Computed values

compound; symmetry; system; theory; remark; result
CH3CH2I* → CH3CHI* + H* on Ru(0001) with 1.3 2,3-dimethylbutadiene molecules per nm² preadsorbed; -; 1.59 nm² cell, dmbd: 2,3-dimethylbutadiene; RPBE//rev-vdW-DF2; "any barrier to entering the layer is left out; only an estimate, as no saddle converged; further bonds break past the saddle; the top lies below the separated reactants or products"; energy of the transition state relative to the gas-phase reactant 0.84 eV
NH3-assisted aqueous-phase reaction Ge(GeH3)3-GeH3 + H2O (Ge–Ge cleavage, Ge cluster model); -; 3 further explicit waters, etchant at 1 mol/L, direct path with no adduct; ωB97M-V/C-PCM//B3LYP-D4; this method missed its lab check; "Gibbs energy of the reactant complex relative to the separated reactants (25 °C) 44.8 kJ/mol; Gibbs energy of the first transition state relative to the separated reactants (Ge-O forms, Ge-Ge breaks and 2 H transfers, 25 °C) 137.7 kJ/mol; Gibbs energy of the intermediate relative to the separated reactants (with the bond broken and a new group on the center, 25 °C) 137.4 kJ/mol; Gibbs energy of the second transition state relative to the separated reactants (H transfer, 25 °C) 156.4 kJ/mol; Gibbs energy of the product complex relative to the separated reactants (25 °C) 70.8 kJ/mol"
the reaction CH3OH* + Cl* → CH3O* + HCl* on Rh(211) precovered with 5.6 Cl per nm²; -; 1.07 nm² cell; r2SCAN+rVV10//rev-vdW-DF2; "the same calculation in rev-vdW-DF2 missed its lab check on clean surfaces' barriers; the slab's lower magnetic state isn't used; the clean surface's value is doubtful"; energy of the transition state less that on the clean surface, both relative to the gas 0.76 eV
acid hydrolysis of the Si–F bond in Si(SiH3)3–F (a cluster model of halogen-etched silicon) by H3O⁺ in aqueous solution; -; 4 further explicit waters, etchant at 1 mol/L, associative path; LC-ωPBE-D3(BJ)/SMD//B3LYP-D4; "this method missed its lab check; in ωB97M-V/SMD it lies below a neighboring minimum, so is no barrier from that side; probably too high, as the hydronium must stay beside the bond"; Gibbs energy of the second transition state relative to the separated reactants (Si-F breaks and H transfer, 25 °C) 58.1 kJ/mol
non-crystalline Ga-Zn oxide of metal composition Ga:Zn = 1:1; -; O atom (neighbours Zn at 1.84 Å (which has 4 O), Zn at 1.85 Å (4 O), Zn at 1.94 Å (4 O)), defect-free, quenched sample 1, 1 eV broadening, energy scale calibrated to ZnO's measured peak; r2SCAN with half a core hole; "such values missed their lab check; a learned potential made the glass"; "onset of the O K-edge absorption (where the cross-section reaches 0.25 Mb) 531.65 eV; centroid of the O K-edge absorption (over 528 to 548 eV) 538.87 eV; peak energy of the O K-edge absorption (1st of 4 peaks) 537.5 eV; peak energy of the O K-edge absorption (2nd of 4 peaks) 539.2 eV; peak energy of the O K-edge absorption (3rd of 4 peaks) 541.7 eV; peak energy of the O K-edge absorption (4th of 4 peaks) 544.6 eV"
the second intermediate in the aqueous cleavage of the Si-Si bond of SiH(SiH3)F-SiH3 (a cluster model of silicon) by NH2O⁻; -; "3 further explicit waters, etchant at 1 mol/L, associative path; at this point: with the bond broken and a new group on the center"; B3LYP-D4/C-PCM; -; "Si-Si distance (bond to the leaving group) 3.252 Å; Si-O distance (new bond) 1.678 Å; angle between the new bond and the bond to the leaving group 91 degrees"
elementary step WO2Cl2* → WOCl2* + O* on tetragonal WSi2(112) (Si termination) with N(CH3)2 pre-adsorbed at 4.0 per nm²; -; 1.24 nm² cell; harmonic transition-state theory on RPBE//rev-vdW-DF2; "the surface itself rearranges; the layer rearranges into a higher form than its reference, and a lower one may exist; may be too fast, as any rise to the separated fragments isn't counted; the reactant is unbound in this method, so this means little"; "log10 of the forward rate constant in s⁻¹ (200 °C) 3.9; log10 of the forward rate constant in s⁻¹ (300 °C) 5.5; log10 of the forward rate constant in s⁻¹ (400 °C) 6.6"
pristine α-Al2O3(0001); -; "Cl atom (bonded to Nb, and to Al of the surface; one of 3 alike) of intact adsorbed NbCl5, coverage 0.73 per nm²"; HSE06 ΔSCF on r2SCAN+rVV10 geometries; "not checked against measurements; at best metastable, as a reacted form is lower"; core-level Cl 2p3/2 binding-energy shift (relative to Cl bonded to Nb in gaseous NbCl5, a mean over 5 such atoms) -1.18 eV
ferroelectric orthorhombic hafnia; -; pair made of substitutional scandium on the hafnium site and an oxygen-site vacancy, charge +2, spin 1/2, on the O site with 3 Hf at a mean 2.10 Å, about C1 symmetry, nucleus: Hf with 7 O at 2.09 to 2.20 Å, 2.15 Å from the atom with the most spin; PBEsol on HSE06 geometries; "the electron may be partly the host's own; the isotropic part lacks core polarization"; "isotropic ¹⁷⁷Hf hyperfine coupling a -14.4 MHz; axial ¹⁷⁷Hf hyperfine coupling b (A∥ = a + 2b) -0.51 MHz"
non-crystalline GeO2; -; one HF molecule, at one cell's bottleneck, in a ring of 11 Ge and 11 O atoms, centred 2.02 Å from the nearest atom of the undisturbed glass, closest contact H to O 1.41 Å; transition-state theory on r2SCAN+rVV10; "not checked against measurements; a learned potential made the glass; uncertain by an order of magnitude or more; a real film may be far more permeable"; "log10 of the permeability in mol/(m s Pa) (that cell's, dilute gas, 200 °C) -17.5; log10 of the permeability in mol/(m s Pa) (that cell's, dilute gas, 400 °C) -16.8"
clean NiAl(110); -; ordered monolayer of the phosphonic acid C8H19O3P (R-PO(OH)2 → RPO3H* + ½ H2, R = octyl), 4.33 molecules per nm², 1 per cell; optB88-vdW on rev-vdW-DF2 geometries; not checked against measurements; reaction energy per molecule (from the uncoated surface and the gas, negative if favourable) -3.39 eV
second transition state in the aqueous cleavage of the Si-N bond of Si(NH2)2(OH)-N(SiH3)2 (a cluster model of silicon nitride) by HO2⁻ (keeping its O-O bond); -; "3 further explicit waters, etchant at 1 mol/L, associative path; at this point: H transfer"; B3LYP-D4/C-PCM; -; "Si-N distance (bond to the leaving group) 1.995 Å; magnitude of the imaginary frequency 680 cm-1"
cubic Y2O3; Ia-3; F on O's site next to Ge on Y's site, charge 0, on the Y site with 6 O at 2.28 Å; DFT-r2SCAN; -; "Bader charge of O (mean over 4 atoms 2.7 Å from the defect's centre) -1.42 e; Bader charge of Y (one atom 2.8 Å from the defect's centre) 2.23 e; Bader charge of Y (one atom 2.9 Å from the defect's centre) 2.21 e; Bader charge of Y (one atom 3.1 Å from the defect's centre) 2.21 e; Bader charge of O (mean over 2 atoms 3.4 Å from the defect's centre) -1.44 e; Bader charge of O (one atom 3.5 Å from the defect's centre) -1.47 e"
amorphous In-Ga-Zn oxide (In:Ga:Zn = 5:1:3); -; "O atom (bonded to 2 In and 2 Zn; 4.00 Å from the defect) at interstitial H (charge +1; as a hydroxyl; nearest metals In at 2.6 Å, In at 2.6 Å, In at 2.7 Å, In at 2.7 Å and In at 2.8 Å)"; LAK on r2SCAN geometries; "such values missed their lab check; a learned potential made the glass"; quadrupole coupling C_Q of ¹⁷O 2.03 MHz
H_O (one H on an O site) in amorphous In-Al-Zn oxide with In:Al:Zn = 3:1:2; -; 10 sampled sites that can trap electrons, Fermi level at the conduction band minimum; HSE06 (relaxed in HSE06); "a learned potential made the glass; not checked against measurements"; share of sites whose stable charge is +1 100 %
extra C atom at an interstitial site near the SiO2/Si3N4 interface; -; 1.3 Å into the amorphous SiO2 from interface 2, bonded to 1 N + 1 O + 1 Si at charge +2, bonded to 1 O + 2 Si at charge -2, Fermi level at the VBM of amorphous Si3N4, against graphite; DFT-r2SCAN; "one site in one model; its depth differs with its charge; not checked against measurements"; "formation energy (charge +2) 4.03 eV; formation energy (charge +1) 3.90 eV"
bare β-Si3N4(0001); -; "surface N atom (bonded to 2 Si, and to Al of the adsorbate; 0.4 Å below the adsorbate-free surface's top heavy atom; one of 3 alike) beside reacted AlMe2(OiPr) (split into Al (on N), 2 × CH3 (on Si) and C3H7O (on Si)), coverage 0.67 per nm²"; PBEsol ΔSCF on r2SCAN+rVV10 geometries; "its lab check passed, but had no case like this; the surface is metastable, as it has a lower form; other products may be lower"; "core-level N 1s binding energy (from the vacuum level of the adsorbate-free surface, calibrated to one measured line) 402.59 eV; core-level N 1s binding-energy shift (relative to the substrate's own line) -0.22 eV"
gas-phase protolysis NbH3Cp2 + HCOOH → NbH2(HCOO)Cp2 + H2; -; -; transition-state theory with Eckart tunneling on ωB97M-V//ωB97X-D3(BJ); this method missed its lab check on rates; "log10 of the rate constant in cm³ molecule⁻¹ s⁻¹ (100 °C, high-pressure limit) -27.1; log10 of the rate constant in cm³ molecule⁻¹ s⁻¹ (200 °C, high-pressure limit) -24.3; log10 of the rate constant in cm³ molecule⁻¹ s⁻¹ (300 °C, high-pressure limit) -22.4; log10 of the rate constant in cm³ molecule⁻¹ s⁻¹ (400 °C, high-pressure limit) -21.0"
PH3 on the fully Ge–Cl terminated Ge(111) surface; -; coverage 0.80 per nm², intact; RPBE-D3//r2SCAN+rVV10; not checked against measurements; adsorption energy (negative if bound) -0.15 eV
SiICH2CHCH2* → CH2CHCH2* + SiI* step on the Ni/Si-terminated NiSi(010) slab (bulk axes ordered b < a < c); -; -; optB88-vdW//rev-vdW-DF2; not checked against measurements; reaction energy (each species adsorbed separately) 0.04 eV
tetragonal (P42/nmc) HfO2 with La on 6.25% of the cation sites and compensating vacancies on 1.56% of the O sites; -; clamped to the polar phase's (111) plane at +3% biaxial strain, in its own lowest orientation, one quasi-random Hf30La2O63 cell; DFT (LDA); "not checked against measurements; the tetragonal cell is distorted, and is tetragonal only on average"; calculated band gap (counting any defect levels) 4.1 eV
bare Pt(111) surface; -; "Ta atom (in Cl4Ta; bonded to 4 Cl, and to 3 Pt of the surface) of the adsorbed product of the step TaCl5 → TaCl4* + Cl*, coverage 0.94 per nm²"; r2SCAN on r2SCAN+rVV10 geometries; "the program warned about the relaxation's electronic state; the product may have lower forms"; "Bader charge of Ta (ground state) 2.23 e; Bader charge of Ta (with the core hole, counting its charge) 1.78 e; adsorbate's gain of Bader electrons with the core hole (which overstates the charge transfer) 1.17"
an adlayer of AlF on Al-terminated Ni2Al3(10-11); -; 1.21 nm² cell; r2SCAN+rVV10//rev-vdW-DF2; "not checked against measurements; lies above a mixture of thinner and denser layers in rev-vdW-DF2"; "mean adsorption energy per adsorbate (negative if bound) (2.5 per nm²) -2.43 eV; mean adsorption energy per adsorbate (negative if bound) (4.1 per nm²) -2.31 eV; mean adsorption energy per adsorbate (negative if bound) (6.6 per nm²) -2.39 eV"
gas-phase proton-transfer reaction MoCl5 + CH3CH2OH → Mo(CH3CH2O)Cl4 + HCl; -; -; transition-state theory with Eckart tunneling on PW6B95-D3(BJ)//ωB97X-D3(BJ); the same calculation in ωB97M-V missed its lab check on rates; "log10 of the rate constant in cm³ molecule⁻¹ s⁻¹ (100 °C, high-pressure limit) -15.4; log10 of the rate constant in cm³ molecule⁻¹ s⁻¹ (200 °C, high-pressure limit) -15.4; log10 of the rate constant in cm³ molecule⁻¹ s⁻¹ (300 °C, high-pressure limit) -15.3; log10 of the rate constant in cm³ molecule⁻¹ s⁻¹ (400 °C, high-pressure limit) -15.2"
ferroelectric o-phase (Pca21) Hf0.5Zr0.5O2 (001) layer between two grounded W (110) contacts; -; 8 cation planes thick, ordered alloy, bcc W strained to fit the film, abrupt single-domain model, polarization counted from cubic fluorite, with 1/6 O removed for each outermost cation at its top interface, polarized toward the top interface; RPBE on r2SCAN+rVV10 geometries; not checked against measurements; out-of-plane electric field in the film (negative if it opposes the polarization) 1.8 MV/cm
tetragonal STO; I4/mcm; pair made of substitutional aluminum on the titanium site and hydrogen in an interstitial position, charge 0, atom: O with 1 H at 0.97 Å, 1 Al at 1.95 Å, 1 Ti at 2.23 Å and 4 Sr at 2.65 to 3.00 Å, 1.0 Å from the defect; DFT-r2SCAN; -; "Bader charge of O (ground state) -1.44 e; change in the Bader charge of O (from the perfect crystal) -0.13 e"
clean aluminum (111) surface; -; ordered monolayer of the phosphonic acid C7H9O3P (R-PO(OH)2 → RPO3H* + ½ H2, R = benzyl); BEEF-vdW on rev-vdW-DF2 geometries; "not checked against measurements; a thicker slab binds a little more weakly; a small difference, which magnifies errors"; "reaction energy per added molecule (on going from 3.63 to 4.15 per nm², negative if favourable) -1.6 eV; reaction energy per added molecule (on going from 4.15 to 4.84 per nm², negative if favourable) -0.3 eV"
AlN(10-10) with one OH adsorbed at each top-layer Al site and one H at each top-layer N site; -; "C atom (bonded to 3 H and N; one of 8 alike) of intact adsorbed Hf(NMe2)4, coverage 1.08 per nm²"; r2SCAN+rVV10; "the surface is metastable, as it has a lower form; at best metastable, as a reacted form is lower"; "shortest bond length C-H 1.09 Å; longest bond length C-H 1.10 Å; bond length C-N 1.46 Å; height above the adsorbate-free surface's top heavy atom 3.1 Å"
a free-standing (001) film of 6 cation layers cut from monoclinic (P21/c) ZrO2; -; 2×1 cell, bare, doped with 1 Sn for Zr per 54 Å² cell, dopants in the outermost cation layer; PBEsol on r2SCAN+rVV10 geometries; the same calculation in r2SCAN+rVV10 missed its lab check; segregation energy from the film's middle (negative if favorable) -0.152 eV per Sn
scandium and phosphorus co-doped HfO2, antipolar orthorhombic phase (Pbca), at 6.25% and 6.25% of cation sites, respectively; -; stress-free, one quasi-random Hf28Sc2P2O64 cell; DFT (LDA); not checked against measurements; "shortest edge of the pseudocubic cell 4.966 Å; middle edge of the pseudocubic cell 5.018 Å; longest edge of the pseudocubic cell 5.145 Å"
quartz (silicon dioxide); P3_221; pair made of substitutional magnesium on the silicon site and substitutional magnesium on the silicon site, charge -1, spin 1/2, about C1 symmetry, nucleus: Si with 4 O at 1.60 to 1.61 Å, 6.6 Å from the atom with the most spin; r2SCAN on HSE06 geometries; the isotropic part lacks core polarization; "isotropic ²⁹Si hyperfine coupling a -0.88 MHz; axial ²⁹Si hyperfine coupling b (A∥ = a + 2b) -0.11 MHz"
germanium in place of an tungsten atom in amorphous W4N; -; mean over sites; PBEsol on r2SCAN geometries; "not checked against measurements; a learned potential made the glass; sites were chosen for an easy hop of the host's atom"; "binding energy to a neighbouring W vacancy (positive if they attract) 0.25 eV; barrier to hop into a neighbouring W vacancy 0.36 eV; activation energy of the vacancy hop relative to W's own (barrier difference less binding) -0.63 eV"